Task: estimate the DFT-r2SCAN result for ordered TiGa0.5Al1.5 [Cmmm, No. 65].
Answer: average net Bader charge per Ti atom 0.95 e, average net Bader charge per Ga atom -1.19 e and average net Bader charge per Al atom -0.24 e

Q: What does DFT-r2SCAN give for Ho2OsB6 [Pbam, No. 55]?
A: The average net Bader charge per Ho atom is 1.66 e, the average net Bader charge per Os atom is -0.13 e and the average net Bader charge per B atom is -0.53 e.

Task: estimate the r²SCAN+U result for BaMn(BO3)2 [R-3, No. 148].
Answer: average net Bader charge per Ba atom 1.68 e, average net Bader charge per Mn atom 2.11 e, average net Bader charge per B atom 2.41 e and average net Bader charge per O atom -1.44 e

Task: estimate the r²SCAN+rVV10 result for Sc5SbTe4 [I4/m, No. 87].
Answer: average net Bader charge per Sc atom 1.53 e, average net Bader charge per Sb atom -1.79 e and average net Bader charge per Te atom -1.46 e